In9Ni2K (P6/mmm) by r2SCAN meta-GGA -> shear modulus G 24.7 GPa, Young's modulus (Y) 63.9 GPa, transverse contraction ratio 0.29, ρ 6.88 g/cm3, modulus of hydrostatic compression 50.8 GPa, universal anisotropy factor A_U 0.15
V2CaO6 (C2/m) by HSE06 hybrid DFT -> calculated electronic band gap 4.12 eV
C20H18O (P-1) by r2SCAN+rVV10 -> EFG V_zz (O) -16.4 ×10²¹ V/m², asymmetry parameter η of the O EFG tensor 0.19, magnitude of the O quadrupole coupling constant 10.2 MHz, highest nuclear quadrupole resonance frequency of oxygen 3.03 MHz
Ga3MgSr2Ge4 (P-4m2) by r2SCAN meta-GGA -> interband part of Im ε(ω) at a photon energy of 3 eV 20, interband part of Im ε(ω) at a photon energy of 5 eV 6.6